Calculated properties

1. AlInCu₂Se₃S in P1: DFT (r2SCAN) (remark: signs depend on the cell's orientation) piezoelectric strain coefficient (d11) 0.3 pC/N, piezoelectric strain coefficient (d12) 0.6 pC/N, piezoelectric strain coefficient (d13) -0.2 pC/N, piezoelectric strain coefficient (d14) 2.8 pC/N, piezoelectric strain coefficient (d15) -0.4 pC/N, piezoelectric strain coefficient (d16) 0.4 pC/N
2. BiBa₂O₄ in C2: DFT (r2SCAN) (remark: signs depend on the cell's orientation) piezoelectric strain coefficient (d14) 1.1 pC/N, piezoelectric strain coefficient (d16) -1.4 pC/N, piezoelectric strain coefficient (d21) 0.7 pC/N, piezoelectric strain coefficient (d22) -2.7 pC/N, piezoelectric strain coefficient (d23) 1.1 pC/N, piezoelectric strain coefficient (d25) -0.8 pC/N